Simulation summary

Formula & Symmetry & Case & Functional & Remark & Result \\
\hline
benzene adsorbed on amorphous SiO2 with 4.1 Si-CH3 per nm² & - & not dissociated, surface concentration 0.69E14 cm-2 & r2SCAN+rVV10 & one small patch, and a learned potential made the glass & shortest nonbonded distance from adsorbate C to surface H 2.69 Å \\
NbN & P$\bar{6}$m2, no. 187 & Co diffusion by exchange with a vacancy, substituting for Nb, as a complex with a vacant Nb site & DFT (r2SCAN) & - & Bader charge of Co (in the lowest state) 0.77 e; magnetic moment of Co (in the lowest state) 1.40 μB; relaxation volume (in the lowest state) -5.4 Å³; shortest Co-N distance (in the lowest state) 1.87 Å \\
breaking of the Si-C bond in a cluster model of SiC or SiCO, Si(OH)F$_{2}$-CH$_{2}$SiH$_{3}$, by H2O in the aqueous phase & - & in pure water, 3 extra waters treated explicitly, associative pathway other than the most favorable one found & r2SCAN-D4/SMD//B3LYP-D4 & this method missed its lab check & Gibbs energy barrier at 25 °C (largest rise from the reactants or any minimum reached first) 144.5 kJ/mol \\
bare C54-TiSi2(001) & - & Si atom (bonded to H, and to 2 Si and 2 Ti of the surface) of intact adsorbed Si2H6, coverage 0.64 per nm² & r2SCAN ΔSCF on r2SCAN+rVV10 geometries & its lab check passed, but had no case like this; the thin slab distorts; the surface is metastable, as it has a lower form; partly dissociated, with a bond stretched by over 18%; at best metastable, as a reacted form is lower & core-level Si 2p3/2 binding energy (from the Fermi level, calibrated to one measured line) 99.81 eV; core-level Si 2p3/2 binding-energy shift (relative to the substrate's own line) 0.84 eV; initial-state part of the Si 2p3/2 shift (relative to the substrate's own line) 0.60 eV; final-state (screening) part of the Si 2p3/2 shift (relative to the substrate's own line) 0.24 eV \\
4H-SiC & P6$_{3}$mc, no. 186 & F substituting for C (FC), 4H polytype, charge -1, Cs symmetry, atom: the defect's F, with 1 Si as neighbours & RPBE at r2SCAN's lattice & - & single-atom (Einstein) wavenumber (stiffest axis, with all other atoms held) 544 cm-1 \\
N on O's site in amorphous In-Ga-Zn oxide (In:Ga:Zn = 2:1:2) & - & at an O site originally bonded to Zn at 1.96 Å, In at 2.10 Å, In at 2.18 Å, In at 2.33 Å & DD-PBE0 & a learned potential made the glass; not checked against measurements, and a related check on crystals missed; a single hole may be bound too weakly; one site in one model; may include the glass's own relaxation; includes a lasting rearrangement of the glass & transition level below conduction band (+1/0) 0.47 eV; transition level above valence band (+1/0) 2.77 eV \\
amorphous Al$_{2}$O$_{3}$ with 7.2 OH per 100 Å² of surface & - & bis(ethylcyclopentadienyl)ruthenium adsorbed on a full inhibitor layer of ethanol (bound by EtOH + OH* → C2H5O* + H2O; 5.4 per nm²), less one molecule per cell,, in-plane cell area 1.11 nm², pressure of the gas 10 Pa & transition-state theory on rev-vdW-DF2//r2SCAN+rVV10 & not checked against measurements; one patch of a glass that a learned potential made; the slab has a lower form; with estimated vibrations & log10 of the equilibrium fractional coverage by the intact molecule, ignoring reactions (250 °C) -7.6 \\
beta-Si3N4 & P63/m & interstitial Ir, net spin 2 μB at charge +1 and 1 μB at charge 0 & hybrid DFT (HSE06) & - & mass-weighted displacement ΔQ between the charge states (+1/0) 8.08 amu^½ Å; largest displacement of an atom between the charge states (+1/0) 0.56 Å \\